formula, space group, case, theory, remark, result
a single Ta adatom on Nb(100), -, -, transition-state theory on r²SCAN+rVV10, this method missed its lab check on barriers, rate per path of hopping in the easiest direction (25 °C) 0.083 s⁻¹; rate per path of hopping in the easiest direction (100 °C) 44 s⁻¹; rate per path of hopping in the easiest direction (250 °C) 57000 s⁻¹; rate per path of hopping in the easiest direction (400 °C) 3e+06 s⁻¹
a-InGaZnO (In:Ga:Zn = 3:2:1), -, "Ga atom (bonded to 5 O; 3.46 Å from the defect) at interstitial H (charge +1; as a hydroxyl; nearest metals In at 2.6 Å, In at 2.7 Å, In at 2.7 Å, Ga at 2.8 Å and In at 3.0 Å)", DFT-r2SCAN, such values missed their lab check; a learned potential made the glass, quadrupole coupling C_Q of ⁷¹Ga 19.0 MHz; field-gradient asymmetry η 0.74
wurtzite Zn0.67Mg0.33O(0001) film sandwiched between two W(110) electrodes under short-circuit boundary conditions, -, "8 ML (cation planes), zigzag-chain ordering of the minority cation, bcc W coherently strained to the film, one domain", PBEsol on r²SCAN+rVV10 geometries, "the same calculation in HSE06 missed its lab check; the electrode is strained by up to 5.7%; an interface reacted; carriers spilled into the film in r2SCAN+rVV10, so barriers and fields reflect a pinned band edge, not the interface", electron barrier (interface that the polarization points away from) -0.76 eV; electron barrier (interface that the polarization points toward) -0.16 eV; hole barrier (interface that the polarization points away from) 2.37 eV; hole barrier (interface that the polarization points toward) 1.77 eV
"SiHMe3 adsorbed on fluorinated rutile TiO2(110), with 5.2 terminal F and 5.2 bridging F per nm²", -, "coverage 0.87 per nm², reacted: split into SiC2H6F2 (with F2 from the surface, unbound) and CH4 (unbound), 1 Si-H and 1 Si-C bonds opened and 1 C-H bond formed", HSE06-D3//r²SCAN+rVV10, "not checked against measurements; electrons probably enter the slab's conduction band, so it's sensitive to the cell and method; depends on the slab's thickness; the surface is metastable, as it has a lower form; other products may be lower", reactive adsorption energy from the gas (negative if exothermic) -2.97 eV
adsorbate-free Cu(100), -, "N atom (in N2; bonded to N) of reacted N2O (split into N2 (on Cu) and O (on Cu)), adsorbate coverage of 0.99 per nm²", r²SCAN ΔSCF on r²SCAN+rVV10 geometries, other products may be lower, "core-level N 1s binding energy (from the Fermi level, calibrated to one measured line) 399.66 eV"
Ta2NiSe7, C2/m, "r2SCAN cell and atomic positions, with c > a > b", r²SCAN+SOC + Boltzmann transport with a constant relaxation time, "the same calculation in r2SCAN missed its lab check on Hall coefficients for a constant mean free path; without dispersion, so weakly bound layers or chains may lie too far apart; its Fermi surface is small, so slight doping could change this greatly; so anisotropic that a polycrystal's value can lie far from the mean", ordinary weak-field Hall coefficient at 295 K (negative if electron-like) (averaged over directions) 52.9 ×10⁻¹⁰ m³/C
reaction CH3* → CH2* + H* on Si-terminated Mo3Si(110) precovered with 7.4 CH3 per nm², -, surface cell area 1.35 nm², harmonic transition-state theory on r²SCAN+rVV10//rev-vdW-DF2, "the same calculation in rev-vdW-DF2 missed its lab check on clean surfaces' barriers; the layer has a lower arrangement that the search missed; the barrier may be too high, as the path starts above the reactants' lowest state", log10 of the forward rate constant in s⁻¹ (200 °C) 2.8; log10 of the forward rate constant in s⁻¹ (300 °C) 4.6; log10 of the forward rate constant in s⁻¹ (400 °C) 5.9
a-InGaZnO (In:Ga:Zn = 1:1:4), -, "In atom (bonded to 6 O; 3.59 Å from the defect) at an O vacancy with one H 3.4 Å away (charge -1; as H on metal; the missing O was bonded to 1 Ga and 2 Zn; the metals nearest to the vacant site are Zn at 1.6 Å, Zn at 1.7 Å, Zn at 2.1 Å, Zn at 2.2 Å and Zn at 3.3 Å)", HSE06 on r²SCAN geometries, "such values missed their lab check, which had only other elements; a learned potential made the glass; it may ionize in a larger cell; metals trap two of the electrons, and in HSE06 such forms are almost never as stable as charge +1; includes a lasting rearrangement of the glass", quadrupole coupling C_Q of ¹¹⁵In 220 MHz